DFT results

| compound | space group | system | method | remark | result |
|---|---|---|---|---|---|
| VPt2Pd6 | #69 | - | HSE | - | N(E) within ~0.4 eV of EF 0.700 states/eV per atom |
| Mg3YZn3 | #176 | neutral antisite magnesium on the yttrium sublattice, 28-site supercell | GGA-PBEsol | - | N(E) within ~0.4 eV of EF 0.413 states/eV per atom |
| Mg2Ir5ZnB2 | #127 | neutral antisite boron on the magnesium sublattice, 40-site supercell | BEEF-vdW | - | N(E) within ~0.4 eV of EF 0.352 states/eV per atom |
| Zr4TaNb3N8 | #38 | neutral interstitial oxygen, 32-site supercell | HSEsol | - | N(E) within ~0.4 eV of EF 0.271 states/eV per atom |
| Zr3O | #182 | bromine substituting for oxygen, 1 out of 6 | AM05 | - | N(E) within ~0.4 eV of EF 0.727 states/eV per atom |
| CaCu4P2 | P42/mnm | - | SOGGA | - | N(E) within ~0.4 eV of EF 0.214 states/eV per atom |
| ScPdP | #157 | neutral antisite scandium on the palladium sublattice, 27-site supercell | HSE | - | N(E) within ~0.4 eV of EF 0.301 states/eV per atom |
| Sr5Pd2Sn | #69 | bismuth substituting for tin, 1 out of 4 | r²SCAN | - | N(E) within ~0.4 eV of EF 0.587 states/eV per atom |
| La2Pt3AgSi4 | #115 | germanium substituting for silicon (site 1 of 3), dopant: Ge, 25% | HSE | - | N(E) within ~0.4 eV of EF 0.353 states/eV per atom |
| TaNbMo2P4 | #156 | chlorine substituting for phosphorus (site 3 of 8), dopant: Cl, 12.5% | N12-SX | - | N(E) within ~0.4 eV of EF 0.338 states/eV per atom |
| V2Sn2S5Se3 | #6 | arsenic substituting for selenium (site 2 of 3), 1 out of 6 | DFT-LDA | doubtful: the cells may differ in a second way, such as a distortion that only some of them made, so their differences needn't come from the stated change | N(E) within ~0.4 eV of EF 0.490 states/eV per atom; spin polarization near EF 48.00 % |
| Co2Pt2PdNi | #99 | - | GGA-PBEsol | - | N(E) within ~0.4 eV of EF 1.254 states/eV per atom; spin polarization near EF -50.25 %; largest atomic spin magnetic moment 1.880 μB |
| Nb3Au | Pm-3n | Pb substituting for Nb, 1 in 24 | r²SCAN | - | N(E) within ~0.4 eV of EF 1.030 states/eV per atom |
| TaW2SnS8 | - | nanosheet | GGA-PBEsol | - | N(E) within ~0.4 eV of EF 0.298 states/eV per atom |
| Y4GaN3 | P63/mmc | - | HISS | - | N(E) within ~0.4 eV of EF 0.189 states/eV per atom |
| SrCuBi | #129 | barium substituting for strontium, dopant: Ba, 25% | OFR2 | - | N(E) within ~0.4 eV of EF 0.122 states/eV per atom |